At the DFT (r2SCAN) level, Ti substituting for Hf at the I2 intrinsic stacking fault on (0001) in Hf in P63/mmc, No. 194 shows a d_min(Ti–X) at the site nearest the fault plane, X = any neighboring atom of 3.113 Å, a shortest bond length of Ti in the bulk-like region away from the fault of 3.086 Å and a relaxation volume at a bulk-like site far from the fault plane of -4.7 Å3.

At the DFT (r2SCAN) level, Ti on Ga's site at the threading screw (c-type) dislocation in GaN in P63mc (Burgers vector [0001], line along [0001], lowest core structure found, one defect per 10.4 Å of line) shows a distance between Ti and its closest neighboring atom at the core, charge +1 of 1.78 Å, a Loewdin partial charge of the titanium atom at the dislocation core, for overall defect charge +1 of 1.18 e, a distance r from the core center, most stable site, charge state +1 of 1.9 Å and an excess Voronoi volume of its most stable site in the clean dislocation core, for charge state +1 of -2.9 %.

According to RPBE, substitutional Ti (Ni site) at the 1/2⟨110⟩ dislocation of edge character in Ni in Fm-3m, No. 225 (slip vector 1/2⟨110⟩ on (111), line sense along ⟨112⟩, one defect per 8.7 Å of dislocation length) has a shortest interatomic distance to Ti in the bulk crystal of 2.54 Å, a Löwdin partial charge of Ti in bulk material of 0.14 e and a Hirshfeld-projected atomic moment of titanium at a bulk site, away from the dislocation of 0.29 μB.

According to DFT (PBEsol), Ti solute substituting for Cu at the 60° dislocation with Burgers vector 1/2⟨110⟩ in Cu in Fm-3m, No. 225 (slip vector 1/2⟨110⟩ on (111), line sense along ⟨110⟩, one defect per 7.6 Å of dislocation length) has a nearest-neighbor distance of Ti at the dislocation core of 2.5 Å, a Löwdin Q(Ti), core site of -0.08 e, a distance of the lowest-energy site from the dislocation core centre of 3.5 Å and a percentage excess in Voronoi volume at its preferred site in the pristine core of 5.9 %.

According to DFT (r2SCAN), Ti on Si's site at the C core of the Frank partial of vacancy type in SiC in P63mc, No. 186 (4H polytype, b = 1/4[0001], u = ⟨11-20⟩, stacking-fault plane (0001), lowest-energy core model found, linear defect density 1 per 12.3 Å) has a distance between Ti and its closest neighboring atom at the core, charge 0 of 1.97 Å, a Loewdin partial charge of the titanium atom at the dislocation core, for overall defect charge 0 of 1.15 e, a distance r from the core center, most stable site, charge state 0 of 2.4 Å and an excess Voronoi volume of its most stable site in the clean dislocation core, for charge state 0 of 10.4 %.